Calculated properties

Cu substituting for Cd (site 3 of 3) in Cd3ZnSeTe3 (space group R3m) (1 in 12) was studied in PBEsol (remark: doubtful: the moment doesn't fit the electron count, so bands are partly filled on this k-mesh), where its total spin moment ms of the cell equals 0.551 μ_B and its highest spin magnetic moment among all atomic sites equals 0.109 μ_B. Within MS2, a neutral V_Ge center (site 2 of 2) in GeSi2N4 (space group Pm, no. 6) (28 atoms per supercell) is found to have a total spin moment ms of the cell of 4 μ_B and a highest spin magnetic moment among all atomic sites of 0.712 μ_B.